First-principles data

- 12-cation-layer rutile (P42/mnm) TiO2(001) slab in vacuum, clean surface: r2SCAN+rVV10 (remark: not checked against measurements) effective coordination number in cation layer 1 (counted from the surface, mean of both faces) 3.9, effective coordination number in cation layer 2 (counted from the surface, mean of both faces) 4.9, effective coordination number in cation layer 3 (counted from the surface, mean of both faces) 5.3, effective coordination number in cation layer 4 (counted from the surface, mean of both faces) 5.5, effective coordination number in cation layer 5 (counted from the surface, mean of both faces) 5.6, effective coordination number in cation layer 6 (counted from the surface, mean of both faces) 5.6
- isolated slab with 6 metal-atom layers built from bulk ferroelectric Pca21 HfO2 in the (010) orientation, polar along c, each face carrying 2 HCl per 26 Å² surface cell: r2SCAN+rVV10 (remark: not checked against measurements) effective coordination number in cation layer 1 (counted from the surface, mean of both faces) 6.7, effective coordination number in cation layer 2 (counted from the surface, mean of both faces) 6.9, effective coordination number in cation layer 3 (counted from the surface, mean of both faces) 6.8